DFT results

crystal	space group	system	functional	remark	surface formation energy [J/m²]	experiment
RhB	P63/mmc	(10-10) surface, 8.7 Å film	PET-OMAD-S (machine-learned potential)	-	2.69	-
monoclinic Co2 Ni8 Zn1	C2/m, monoclinic	(100)-oriented surface, film thickness 12.2 Å	PET-OMat-S (machine-learned potential)	-	2.68	-
tetragonal Al1 Pd2 Sc1 Sr1	I-4m2, tetragonal	(100)-oriented surface, film thickness 4.3 Å	HSE06	doubtful: it includes the strain energy of another functional's geometry	1.00	-
orthorhombic Al1 Ni2 Pt3	Cmmm, orthorhombic	(010)-oriented surface, film thickness 11.6 Å	PBEsol	-	2.25	-
TiCuGeSi	P4/nmm	(101) surface, 10.0 Å film	BEEF-vdW	doubtful: it includes the strain energy of another functional's geometry	1.78	-
tetragonal Br1 I2 Na3	I4/mmm, tetragonal	(110)-oriented surface, film thickness 6.3 Å	WC	doubtful: it includes the strain energy of another functional's geometry	0.12	-
tetragonal Al5 Ir4 Ta1	P4/mmm, tetragonal	(101)-oriented surface, film thickness 8.7 Å	r2SCAN	-	2.76	-
tetragonal Bi2 Ca1 Rh1	P4/nmm, tetragonal	(100)-oriented surface, film thickness 6.8 Å	r2SCAN	-	0.69	-
ScCrAs2	R-3m	(11-20) surface, 7.5 Å film	mBEEF	doubtful: it includes the strain energy of another functional's geometry	1.25	-
monoclinic Bi1 Ca2 Pd2	C2/c, monoclinic	(010)-oriented surface, film thickness 11.3 Å	MACE-MPA-0 (machine-learned potential)	-	0.64	-
tetragonal Au1 Cu4	I4/m, tetragonal	(110)-oriented surface, film thickness 16.5 Å	r2SCAN+SOC	doubtful: it includes the strain energy of another functional's geometry	1.70	Cu0.8Au0.2 (alloy): mean surface energy = 1.16 J/m² (1123 K)
monoclinic Ba1 Hf1 N4 W1	P2₁/m, monoclinic	(110)-oriented surface, film thickness 7.9 Å	TPSS	doubtful: it includes the strain energy of another functional's geometry	0.80	-
orthorhombic Ni3 Sr2	Cmce, orthorhombic	(110)-oriented surface, film thickness 6.7 Å	rev-vdW-DF2	doubtful: it includes the strain energy of another functional's geometry	1.06	-
tetragonal Co2 P2 Th1	P4/nmm, tetragonal	(100)-oriented surface, film thickness 8.0 Å	PET-OMat-S (machine-learned potential)	-	1.32	-
Ti5ZnSb2	I4/mcm	(101) surface, 11.4 Å film	SOGGA	doubtful: it includes the strain energy of another functional's geometry	1.85	-
L21 TiPd₂In	-	(110)-oriented surface, film thickness 11.2 Å	HISS+SOC	doubtful: it includes the strain energy of another functional's geometry	1.47	-